Simulation summary

Q: What does rev-vdW-DF2 give for monoclinic PbNiI4 [C2/m, #12]?
A: The highest spin magnetic moment among all atomic sites is 1.238 μB.

Q: What does SevenNet-0 (machine-learned potential) give for LiBiO3 [R-3c]?
A: The volume is 12.7 Å³/atom.

Task: estimate the r2SCAN result for orthorhombic Li4AgCl3Br2 [Immm, #71] (remark: doubtful).
Answer: mh* (harmonic average over directions) 1.431 m₀

Task: estimate the WC result for a (100)-oriented monoclinic InAlO3 surface [C2/m, #12] (6.3-Å-thick slab).
Answer: electron affinity 4.27 eV

Q: What does PBE+D3(BJ) give for a two-dimensional crystal of rhombohedral BiSbTe3 [R3m, #160] (2-layer) (remark: doubtful)?
A: The E_vac − E_VBM is 4.88 eV.

Task: estimate the r2SCAN result for monoclinic Pb4SSe3 [C2/m, #12].
Answer: length of lattice vector a 7.502 Å, unit cell dimension b 4.333 Å, c lattice constant 14.37 Å, ρ_calc 7.925 g/cm^3, average nearest-neighbor distance 3.054 Å and avg. distance from S to its 6 NNs 3.008 Å

Task: estimate the r2SCAN result for tetragonal Lu2Pd2Pb [P4/mbm, #127].
Answer: DOS near EF (about ±0.2 eV) 0.484 states/eV per atom

Task: estimate the PBEsol result for a (100)-oriented tetragonal Al3Sn surface [I4/mmm, #139] (10.6-Å-thick slab).
Answer: vacuum work function 4.19 eV

Task: estimate the PBE result for a (101)-oriented tetragonal Pb4SiGe surface [P4/mmm, #123] (4.1-Å-thick slab).
Answer: specific surface energy 0.39 J/m²

Q: What does PBEsol give for a (110)-oriented tetragonal HfTiN2 surface [P4/mmm, #123] (10.9-Å-thick slab)?
A: The average nearest-neighbor distance is 2.139 Å, the slab thickness between the outermost nuclei is 8.887 Å and the min. internuclear distance is 2.040 Å.

Q: What does LDA give for rhombohedral ScInGa2O6 [R3, #146]?
A: The volume is 10.5 Å³/atom.

Task: estimate the PW91 result for a (001)-oriented orthorhombic MgZr2O5 surface [Cmcm, #63] (10.4-Å-thick slab).
Answer: electron affinity 1.65 eV

Q: What does PBE give for cubic BaSr [Pm-3m, #221]?
A: The DOS near EF (about ±0.4 eV) is 1.515 states/eV per atom, the GH is 5.42 GPa, the Young's modulus E in the Hill approximation is 13.80 GPa, the ΔH_mix from the Im-3m end members Ba and Sr is 1.705 meV per atom and the ν_VRH is 0.273.

When SnS2 (P-3m1) is measured, the ionisation energy is 6.44 eV (single crystal, 300 K, slight surface contamination, possible band bending, XPS).
Task: estimate the HSE06@PBE result for a two-dimensional crystal of berndtite (SnS2) [P-3m1, #164] (2-layer).
Answer: E_vac − E_VBM 7.29 eV

Q: What does MACE-MPA-0 (machine-learned potential) give for a (110)-oriented tetragonal InAlN2 surface [I-42d, #122] (8.2-Å-thick slab)?
A: The specific surface energy is 1.70 J/m².

Q: What does PET-MAD-S 1.6 (machine-learned potential) give for orthorhombic TaPtAl2 [Pmc2_1, #26]?
A: The formation energy per atom is -0.48 eV per atom.

Q: What does r2SCAN give for V_P× in cubic Ca3PI3 [I4_132, #214] (28 atoms per supercell, pure elements as reference)?
A: The formation energy is 4.85 eV.

Task: estimate the r²SCAN+rVV10 result for a (11-20)-oriented rhombohedral InBP2 surface [R3m, #160] (7.2-Å-thick slab).
Answer: calculated VBM–CBM gap 0.73 eV

Q: What does r2SCAN give for Si_Ge× (next to 4 Ge) in orthorhombic Ge2Si [Pmn2_1, #31] (Ge-rich limit, 24-atom supercell) (remark: doubtful)?
A: The formation energy is -0.04 eV.

Task: estimate the PBE result for a (100)-oriented monoclinic Pt2Pd3 surface [C2/m, #12] (4.0-Å-thick slab).
Answer: average nearest-neighbor distance 2.689 Å, slab thickness between the outermost nuclei 3.055 Å and min. internuclear distance 2.671 Å

Q: What does PBEsol give for a (11-20)-oriented trigonal GaInAsBi surface [P3m1, #156] (8.7-Å-thick slab)?
A: The specific surface energy is 0.39 J/m².

Task: estimate the PBEsol result for a thin film exposing the (10-10) face of TiReSi (thickness ≈ 8 Å, indices referred to the ordered cell).
Answer: length of lattice vector a 3.206 Å, unit cell dimension b 6.758 Å, average nearest-neighbor distance 2.477 Å and geometric thickness (center to center of the outermost atoms) 6.125 Å

Task: estimate the MACE-MPA-0+D3(BJ) (machine-learned potential) result for tetragonal La2Y2Sc3AlO12 [P-4, #81] (remark: doubtful: the cell and its end members may not have kept one structure).
Answer: mixing energy relative to LaYAl2O6 and LaYSc2O6 in the I-42m structure 11.74 meV per atom

Q: What does r2SCAN give for a (11-20)-oriented EuGe2-type BaSi2 surface (10.2-Å-thick slab)?
A: The vacuum work function is 2.97 eV.